With r2SCAN meta-GGA, we obtain for SrRhPdGa2 (I-4m2) a reflectance at a wavelength of 450 nm of 48 %, a reflectance at a wavelength of 550 nm of 62 %, a reflectance at a wavelength of 633 nm of 63 % and a reflectance at a wavelength of 650 nm of 62 %.
Calculations on Sc2Ni2In (P4/mbm) with r2SCAN meta-GGA yield a reflectance at a wavelength of 450 nm of 52 %, a reflectance at a wavelength of 550 nm of 53 %, a reflectance at a wavelength of 633 nm of 57 % and a reflectance at a wavelength of 650 nm of 58 %.
With r2SCAN meta-GGA, we obtain for MnPdZn₂ (Fm3̄m) a reflectance at a wavelength of 450 nm of 31 %, a reflectance at a wavelength of 550 nm of 52 %, a reflectance at a wavelength of 633 nm of 67 % and a reflectance at a wavelength of 650 nm of 67 %.
With r2SCAN+rVV10, we obtain for LaSb₃ (Pm3̄m) a reflectance at a wavelength of 450 nm of 61 %, a reflectance at a wavelength of 550 nm of 67 %, a reflectance at a wavelength of 633 nm of 66 % and a reflectance at a wavelength of 650 nm of 66 %.
With r2SCAN+rVV10, we obtain for LaYSbTe (R3m) a reflectance at a wavelength of 450 nm of 33 %, a reflectance at a wavelength of 550 nm of 30 %, a reflectance at a wavelength of 633 nm of 26 % and a reflectance at a wavelength of 650 nm of 26 %.
With r2SCAN meta-GGA, we obtain for Nb₂Ni₃Ga (Fmmm) a reflectance at a wavelength of 450 nm of 62 %, a reflectance at a wavelength of 550 nm of 61 %, a reflectance at a wavelength of 633 nm of 60 % and a reflectance at a wavelength of 650 nm of 60 %.
Calculations on YCo₂GeB (I4mm) with r2SCAN meta-GGA yield a reflectance at a wavelength of 450 nm of 42 %, a reflectance at a wavelength of 550 nm of 42 %, a reflectance at a wavelength of 633 nm of 47 % and a reflectance at a wavelength of 650 nm of 49 %.
Calculations on Hf₂TiNbO (P4/mmm) with r2SCAN meta-GGA yield a reflectance at a wavelength of 450 nm of 50 %, a reflectance at a wavelength of 550 nm of 55 %, a reflectance at a wavelength of 633 nm of 59 % and a reflectance at a wavelength of 650 nm of 60 %.